Calculations on InGaB2P4 (C2, No. 5) (C2 ordering) with r2SCAN yield a heat of formation of -0.13 eV per atom.

With r2SCAN, we obtain for KIn2TiCl6 (R3) (-3% uniaxial strain along [1-100], other dimensions held) a magnetic moment of 0.10 μ_B/atom.

Calculations on In4P2BiSb (Pmm2) with PBEsol yield a heat of formation of -0.04 eV per atom.

Calculations on Mn3Ir (P6_3/mmc, No. 194) with HSE06 yield a calculated energy band gap of 0.00 eV. Experimentally, Mn3Ir (L12 (AuCu3 type), Pm-3m) has a band gap of 0 eV (metallic, no gap).

With PET-MAD-S 1.6 (machine-learned potential), we obtain for Hf4N3 (C2/m, No. 12) a compression modulus of 205 GPa.

Calculations on Na2MnTeO6 (R3, No. 146) (AFM, alternating (10-10) planes) with TM (remark: doubtful: it includes the strain energy of another functional's geometry) yield an energy relative to the FM-initialized state of 1.84 meV per Mn atom.

Calculations on B2AsN (R3m) with PET-MAD-S 1.6 (machine-learned potential) (remark: doubtful: the cell is unstable against strain in DFT) yield an elastic stiffness c11 of 240.1 GPa, an elastic stiffness c12 of 219.2 GPa, an elastic stiffness c13 of 87.27 GPa, an elastic stiffness c33 of 549.2 GPa and an elastic stiffness c44 of 129.9 GPa.

Calculations on Ge2Ga2S5 (P-3m1, No. 164) (-3.6% (0001) biaxial strain, out-of-plane dimension fixed) with TASK yield a N(E) within ~0.2 eV of EF of 0.116 states/eV per atom.